DFT results

Crystal & Case & Method & Remark & Result \\
\hline
homogeneous gas-phase protolytic reaction between IrF6 and HCl producing IrClF5 and HF & - & ωB97X-D3(BJ) & - & Ir-F distance (reacting bond in the first reactant) 1.83 Å; Ir-F Mayer bond order (reacting bond in the first reactant) 0.96; Hirshfeld charge on the Ir in the first reactant 0.87 e; H-Cl distance (reacting bond in the second reactant) 1.28 Å; H-Cl Mayer bond order (reacting bond in the second reactant) 0.99 \\
reaction Ru(tmm)(CO)3* + O* → Ru(CO)3* + CH2C(CH2)CH2O* on Ru(10-15) & tmm: trimethylenemethane & optB88-vdW//rev-vdW-DF2 & this method puts whole depositions too far uphill & reaction energy (each species adsorbed separately) 0.33 eV \\
gas-phase reaction MoOF4 + Si(NH2)4 → MoO(NH2)F3 + SiF(NH2)3 & second reactant: a molecular model of an amino group; surface modeled: silicon nitride & PW6B95-D3(BJ)//ωB97X-D3(BJ) & not checked against measurements & reaction enthalpy at 298 K -50.1 kJ/mol \\
F-covered monoclinic HfO2(-111), 18.3 F atoms/nm² & reaction HfBr* + F* + SiBr4(g) → HfBr2* + SiFBr3(g) at a top Hf atom (originally bonded to already come out onto the surface, 6.3 Å from its site, and has 6 F), surface: rebuilt, cell area: 1.31 nm² & RPBE//r²SCAN+rVV10 & not checked against measurements; the surface has many rebuilt forms, and lower ones may exist; the surface is metastable, as it has a lower form & reaction energy of the ligand's uptake -0.06 eV \\
In-Ga-Zn oxide (amorphous, 3:1:1 metal atomic ratio) & O atom (bonded to 4 In; 2.73 Å from the defect) at an O vacancy holding two H (charge 0; as two H on metals; the missing O was bonded to 3 In; nearest metals In at 2.0 Å, In at 2.2 Å, In at 2.5 Å, Zn at 2.6 Å and In at 3.6 Å) & r²SCAN & such values missed their lab check; a learned potential made the glass & quadrupole coupling C_Q of ¹⁷O -2.15 MHz; field-gradient asymmetry η 0.79 \\
monoclinic HfO2 of space group P21/c doped with La (6.25% of cation sites) and Gd (6.25% of cation sites), compensated by vacancies on 3.12% of O sites & fully relaxed, single Hf28La2Gd2O62 SQS & GGA-PBEsol & not checked against measurements & energy relative to the polar Pca21 phase -22.2 meV per formula unit \\
isolated neutral As–Te diatomic system & lowest electronic state found, relative to the separated-atom limit & scalar-relativistic ωB97M-V & not checked against measurements & interaction energy (1.4 Å apart) 36.00 eV; interaction energy (1.5 Å apart) 22.93 eV; interaction energy (1.6 Å apart) 13.90 eV; interaction energy (1.8 Å apart) 3.544 eV; interaction energy (2 Å apart) -0.923 eV; interaction energy (2.2 Å apart) -2.446 eV \\
Na interstitial in a-TaN & initially placed in the largest voids and relaxed, averaged over sites & r²SCAN & not checked against measurements; a learned potential made the glass & solution energy (against bulk Na) 0.62 eV \\
gas-phase reaction HiPr-amd → CH3CH(CH3)NHC(CH3)N + CH3CHCH3 & HiPr-amd: N,N'-diisopropylacetamidine & a collision-limit estimate on ωB97M(2)//PBE0-D3(BJ) with Lindemann falloff & not checked against measurements & log10 of an upper bound on the rate constant in s⁻¹ (300 °C, in 100 Pa of N2) -9.4 \\
CH3CH(CH3)O* → CH3C(CH3)O* + H* on C49 TiSi2(021) (Si-terminated, a < c < b setting) & - & r²SCAN+rVV10//rev-vdW-DF2 & the same calculation in rev-vdW-DF2 missed its lab check & activation barrier from the adsorbed reactant 1.72 eV \\
Ir(acac)3 on Ir(111) & acac: acetylacetonate & optB88-vdW//rev-vdW-DF2 & the same calculation in rev-vdW-DF2 missed its lab check & adsorption energy (negative if bound) -2.22 eV; formation energy (against Ir(s), CH4(g), H2O(g) and H2(g)) 14.46 eV \\
bare TiN(100) & reaction [C4H4N]* + MoO2Cl2 → Cl* + [C4H4N]MoO2Cl* at a full inhibitor layer of pyrrole (bound by pyrrole → C4H4N* + ½ H2; 3.9 per nm²), 1.78 nm² cell & r²SCAN+rVV10 & its electronic state is in doubt; other bonds change too & reacting Mo-N distance at the transition state 2.03 Å; reacting Cl-Ti distance at the transition state 2.31 Å; reacting Mo-Cl distance at the transition state 3.53 Å \\
loss of one Cl atom from adsorbed SiHCl2 to the surface, forming SiHCl* and Cl*, on Si-terminated TaSi2(10-12) & - & rev-vdW-DF2 & - & Si-Cl distance in the transition state (breaking bond) 2.40 Å; magnitude of the transition state's imaginary frequency (rigid slab) 74 cm-1; net Bader charge on the adsorbate in the transition state -0.70 e; zero-point correction to the forward barrier -0.03 eV \\
isolated neutral Nb–Pt diatomic system & lowest state found, positive when the dipole vector (− to +) points toward Pt & scalar-relativistic r²SCAN & - & dipole moment (0.8 Å apart) -2.12 D; dipole moment (0.9 Å apart) -1.83 D; dipole moment (1 Å apart) -4.62 D; dipole moment (1.1 Å apart) -4.86 D; dipole moment (1.2 Å apart) -5.02 D; dipole moment (1.3 Å apart) 0.28 D \\
α-cristobalite SiO2(101) with 4.9 single silanols per nm² & band of the antisymmetric C-H stretch of CH3 bonded to C (the higher in wavenumber of 2 such; 2 modes per cell) at the reacting site after the step O-H* + Hf(MeCp)2Me(OMe) → O-Hf(MeCp)2(OMe)* + CH4, 1.6 nm² cell & r²SCAN+rVV10 & the product may have lower forms & mean length of the stretching bonds 1.091 Å; Cartesian force constant between the bond's two atoms (along the bond) 30.6 eV/Å² \\
CH3C(CH)(CH3)NH2* → CH3C(C)(CH3)NH2* + H* on Mo(110) & - & RPBE//rev-vdW-DF2 & not checked against measurements & reaction energy (each species adsorbed separately) -0.54 eV \\